Calculated properties

crystal, space group, method, remark, result
Nb4Mo, I4/m, PET-OMAD-S (machine-learned potential), without LO-TO splitting, top zone-centre optical mode 212 cm⁻¹
TiPtAuAg, I-4m2, PBEsol, without LO-TO splitting, top zone-centre optical mode 218 cm⁻¹
BaMgIn3, I-4m2, PBEsol, -, formation energy from the elements -0.40 eV atom⁻¹
CaO3, Aea2, MACE-MPA-0 (machine-learned potential), -, frequency of the lowest Γ-point optical mode (negative values denote imaginary frequencies) 124.5 cm⁻¹
Pt8Sn, I4/mmm, LDA, doubtful: it includes the strain energy of another functional's geometry, formation energy from the elements -0.14 eV atom⁻¹
HfTi2O, Cmmm, LAK, -, density of electronic states g(E) within roughly 0.2 eV on either side of the Fermi level 0.469 states/eV per atom; ⟨v_F⟩ 3.678 10⁵ m/s
KBaHf2O6, Fm-3m, PBEsol, -, volume 14.3 A^3/atom
Nb2GeC MAX phase, P63/mmc, PBEsol, -, "ρ_ab (phonon-limited, 300 K) 19.49 μΩ·cm; e-ph resistivity at room temperature (I ∥ c) 17.76 μΩ·cm; λ 0.435; average distance an electron travels between collisions at room temperature 7.351 nm"